{"compound": "Mn(H2SO4)2(HSO4)2", "space_group": "P21/c", "method": "r²SCAN+U+rVV10 and HSE06", "largest ω_LO among the polar modes [cm⁻¹]": 3166}
{"compound": "2H-MoSeS", "method": "r2SCAN meta-GGA", "directionally averaged high-frequency permittivity": 12.40, "isotropic average of the static dielectric tensor": 12.7, "average polar phonon energy [meV]": 35, "average phonon energy [meV]": 31}
{"compound": "AgCuCdSiSe4", "space_group": "I-4", "system": "at 300 K", "method": "r2SCAN meta-GGA", "lattice thermal conductivity [W/m·K]": 1.1, "κ_lat without phonon-isotope scattering [W/m·K]": 1.1, "κ_ph with boundary scattering for 100 nm grains [W/m·K]": 0.76, "lattice thermal diffusivity α_L [mm²/s]": 0.70, "volumetric specific heat at constant volume [MJ/(m³ K)]": 1.62, "heat-capacity-weighted anharmonic phonon linewidth as a percentage of frequency": 4.3}
{"compound": "K5Hf2F13", "space_group": "C2/m", "system": "300 K", "method": "r2SCAN meta-GGA", "lattice thermal conductivity [W/m·K]": 0.96, "κ_lat without phonon-isotope scattering [W/m·K]": 0.96, "κ_ph with boundary scattering for 100 nm grains [W/m·K]": 0.86, "lattice thermal diffusivity α_L [mm²/s]": 0.45, "volumetric specific heat at constant volume [MJ/(m³ K)]": 2.16, "heat-capacity-weighted anharmonic phonon linewidth as a percentage of frequency": 6.9}
{"compound": "SrMg2BiSb", "space_group": "P3m1", "system": "600 K", "method": "r²SCAN+rVV10", "lattice thermal conductivity [W/m·K]": 2.3, "κ_lat without phonon-isotope scattering [W/m·K]": 2.3, "κ_ph with boundary scattering for 100 nm grains [W/m·K]": 1.8, "lattice thermal diffusivity α_L [mm²/s]": 1.7, "volumetric specific heat at constant volume [MJ/(m³ K)]": 1.33, "heat-capacity-weighted anharmonic phonon linewidth as a percentage of frequency": 2.2}
{"compound": "Na2PdSe2", "space_group": "Cmc21", "system": "300 K", "method": "r2SCAN meta-GGA", "phonon frequency at 50% of cumulative κ_lat (grain size 100 nm) [cm⁻¹]": 54, "phonon frequency at 90% of cumulative κ_lat (grain size 100 nm) [cm⁻¹]": 113}
{"compound": "Er(SeO3)F", "space_group": "P21/c", "system": "600 K", "method": "r2SCAN meta-GGA", "phonon frequency at 50% of cumulative κ_lat (grain size 100 nm) [cm⁻¹]": 55, "phonon frequency at 90% of cumulative κ_lat (grain size 100 nm) [cm⁻¹]": 324}
{"compound": "MgTi4(PO4)6", "space_group": "R-3", "method": "r2SCAN meta-GGA", "remark": "without LO-TO splitting", "highest optical phonon frequency at Γ [cm⁻¹]": 1264}